{"compound": "TaLi₂NaSSe₃", "space_group": "Cm", "method": "r²SCAN", "static dielectric constant": 3.8}
{"compound": "ScBaGeF", "space_group": "P4/nmm", "system": "+1% biaxial strain in the (110) plane", "method": "r²SCAN", "remark": "doubtful", "static dielectric constant": 18.9}
{"compound": "ZnCdSn2O6", "space_group": "R3", "method": "r²SCAN", "static dielectric constant": 15.0}
{"compound": "Al₂Sr₂O₅", "space_group": "C2/m", "method": "GGA-PBEsol", "static dielectric constant": 13.2}
{"compound": "rhombohedral double perovskite BiBa₂SbO₆", "system": "-1% biaxial strain in the (0001) plane", "method": "r²SCAN", "static dielectric constant": 30.2}
{"compound": "Cu₃InY₂O₆", "space_group": "C2/m", "system": "at 12 GPa", "method": "r²SCAN", "static dielectric constant": 9.3}
{"compound": "ordered CsAl₀.₅Ga₀.₅F₄", "space_group": "I4/mmm", "method": "r2SCAN+D4", "static dielectric constant": 6.9}
{"compound": "SnIn₂MgN₄", "space_group": "I4̄2m", "method": "r2SCAN+D3(BJ)-ATM", "remark": "doubtful", "static dielectric constant": 11.4}
{"compound": "Li2RaPbSe4", "space_group": "I-42m", "system": "on the lattice of Li2RaGeSe4", "method": "GGA-PBEsol", "remark": "doubtful", "static dielectric constant": 12.1}
{"compound": "SnCdAgNaS₄", "space_group": "I4̄", "method": "GGA-PBEsol", "remark": "doubtful", "static dielectric constant": 9.2}
{"compound": "wurtzite-derived Zn₂PN₃", "system": "-2% biaxial strain in the (010) plane", "method": "r²SCAN", "static dielectric constant": 10.1}
{"compound": "Ga2O3", "space_group": "Ia-3", "system": "at 6 GPa", "method": "GGA-PBEsol", "static dielectric constant": 12.1, "expt.": "Ga2O3 (C2/m) at ambient pressure: static permittivity = 10 (approximate)"}